When the (100) surface of LaMnFeSi2 (space group I-4m2) (7.9 Å film) is calculated with MGGAC, the magnetic moment is 1.11 μB/atom.
When a (001)-oriented tetragonal TiVGe surface (space group No. 129) (thickness t = 7.0 Å) is calculated with MVS, the magnetic moment is 0.49 μB/atom.
We ran DFT-r2SCAN on Co2Cu2Ni3 (space group P-1) and found that its magnetic moment is 0.82 μB/atom.
When the (010) surface of PtNi2Cu3 (space group Cm) (3.9 Å film) is calculated with DFT-PBEsol (remark: doubtful), the magnetic moment is 0.22 μB/atom.
We ran DFT-HSE06 on a (11-20)-oriented trigonal CsInVCl6 surface (space group No. 149) (thickness t = 6.5 Å) (remark: not the ground state) and found that its magnetic moment is 0.33 μB/atom.
We ran DFT-r2SCAN on a (100)-oriented tetragonal MnCoNi2 surface (space group No. 139) (thickness t = 5.2 Å) and found that its magnetic moment is 1.80 μB/atom.
When HfZrVSe6 (space group R3) is calculated with r2SCAN+D3(BJ)+SOC (remark: doubtful: the cells may be in different spin or electronic states, so their differences needn't come from the stated change), the magnetic moment is 0.13 μB/atom.
We ran LDA+SOC on trigonal SrRuNiO6 (space group No. 149) and found that its magnetic moment is 0.18 μB/atom.
We ran DFT-PBEsol on a (10-10)-oriented hexagonal U2Co3Si surface (space group No. 194) (thickness t = 4.4 Å) (remark: doubtful) and found that its magnetic moment is 0.54 μB/atom.
When the (100) surface of NpPd2Ge2 (space group I4/mmm) (6.2 Å film) is calculated with mBEEF, the magnetic moment is 0.89 μB/atom.
When the (001) surface of TiMnO4 (space group P2/c) (9.7 Å film) is calculated with DFT-HSE06 (remark: not the ground state), the magnetic moment is 0.50 μB/atom.
When the (100) surface of CoPt2Ni4 (space group C2/m) (8.4 Å film) is calculated with DFT-r2SCAN, the magnetic moment is 0.87 μB/atom.